First-principles data

substitutional Ti_Hf in the TiN(001)-electrode/a-HfO2/TiN(001)-electrode stack, 2.1 angstrom from the electrode's outer atomic plane at interface no. 1, bonding partners 1 N and 5 O, 8.6×10¹³ per square centimetre by DFT-HSE06 (remark: one site in one model; its own relaxation would lower it; far spins add noise; a hybrid's energy for a metal is a doubtful reference; not checked against measurements) => formation energy at the electrode's Fermi level (against hcp Ti and hcp Hf) 0.72 eV
substitutional Al_Ta in the a-HfO2-based stack between TaN(001) electrodes, O excess 4.8 nm⁻², in the interfacial atomic layer of the electrode at interface 1, 5 N and 1 O nearest neighbours, areal density 8.0×10¹³ cm⁻² by DFT-PBEsol (remark: one site in one model; not checked against measurements) => formation energy at the electrode's Fermi level (against fcc Al and bcc Ta) -0.02 eV